DFT results

With rev-vdW-DF2, we obtain for the band of the Si-Si stretch of SiH3 bonded to Si (one mode per cell) at the reacting site after the step Si2H6(g) → Si2H5* + H* (at the two atoms of one dimer (bare Si and bare Ge)) on (001) face of silicon (2×1 structure, rest of the surface covered with H) (2.4 nm² cell) (remark: the product may have lower forms) a harmonic frequency ω of 427 cm^-1. With rev-vdW-DF2, we obtain for the band of the skeletal bend at Hf bonded to F and six O (mixed with the skeletal bend at W bonded to five F and two O; Hf-O stretch of OH bonded to two Hf; the 3rd highest in wavenumber of 4 such; 2 modes per cell) at the reacting site after the step O-H* + WF6 → O-WF5* + HF on (-111) facet of monoclinic HfO2 hydroxylated to 2.3 terminal and 2.3 bridging OH sites per nm² (1.3 nm² cell) (remark: such values missed their lab check in r2SCAN+rVV10; the product may have lower forms; less sure, as it couples to atoms that were held) an intensity-weighted band centre (harmonic) of 481 cm^-1. Calculations on the band of the Si-N stretch of NH2 bonded to Si (mixed with the motion of the slab's own bonds; 3 modes per cell) at the reacting site before the step N-H* + Hf(NEtMe)4 → N-Hf(NEtMe)3* + HNEtMe on SiO2(101) (α-cristobalite, 4.9 NH2/nm²) (1.6 nm² cell) with DFT-PBEsol (remark: such values missed their lab check in r2SCAN+rVV10; one of several forms of this termination) yield an intensity-weighted band centre (harmonic) of 868 cm^-1. Calculations on a Mg atom occupying a Si lattice site neighboring a C atom occupying a Si lattice site (Mg_Si–C_Si) in beta-Si3N4 (charge -1, C1 symmetry, local vibrational mode: the highest of 3 found about its light atoms, mainly a stretch of N-C) with HSE06 at r2SCAN's lattice (remark: further local modes may be missing) yield a harmonic frequency ω of 1471 cm^-1. With DFT-r2SCAN, we obtain for a N interstitial defect neighboring a Ti atom occupying a Si lattice site (N_i–Ti_Si) in 4H-SiC (4H polytype, charge -1, Cs symmetry, local vibrational mode: the 3rd highest of 4, mostly of atoms other than the defect's N) a harmonic frequency ω of 1015 cm^-1 and a harmonic wavenumber for ¹²C → ¹³C isotopic substitution at a site 1.38 Å from the N atom of the defect of 986 cm^-1.